At the rMS-RPBEl level, BaPtSi3 (I4mm) (-1.5% biaxial strain in the (001) plane) shows a DOS near EF (about ±0.2 eV) of 0.312 states/eV per atom, a ΔE vs. the undeformed cell of 5.468 meV atom⁻¹ and an average in-plane normal stress (+ tensile, − compressive) of -3.042 GPa.

According to GGA-PBEsol, Ag1 Lu1 S2 (I41md) (at 6 GPa) has a mean atomic volume of 19 Å³ per atom.